{"formula": "Zn2GeP2Br2", "sg": "C2, monoclinic", "case": "in the Zn2GeP2I2 lattice", "xc": "HSE06@PBE", "calculated band-gap energy [eV]": 1.71}
{"formula": "In7AlP8", "sg": "P-42m", "xc": "DFT-PBEsol", "calculated band-gap energy [eV]": 0.79}
{"formula": "Zr2Ta3N5", "sg": "R-3m, rhombohedral", "xc": "optB88-vdW", "calculated band-gap energy [eV]": 0.00}
{"formula": "NbWCN", "sg": "Pmm2", "case": "+2.25% shear strain between [010] and [001]", "xc": "PW91", "calculated band-gap energy [eV]": 0.00}
{"formula": "Al2PCl2Br", "sg": "P2/m, monoclinic", "case": "+4.5% [001]/[010] shear strain", "xc": "DFT (LDA)", "remark": "doubtful: the cell may not be fully relaxed", "calculated band-gap energy [eV]": 1.75}
{"formula": "paraelectric LiTaO3", "lab value": "LiTaO3 (R3c): band gap 4.8 eV", "xc": "hybrid DFT (HSE06)", "calculated band-gap energy [eV]": 4.76}
{"formula": "ZrCl4", "sg": "P2/c", "xc": "HSE06@PBE", "calculated band-gap energy [eV]": 5.16}
{"formula": "Ga2NP", "sg": "P3m1, trigonal", "xc": "hybrid DFT (HSE06)", "calculated band-gap energy [eV]": 0.00}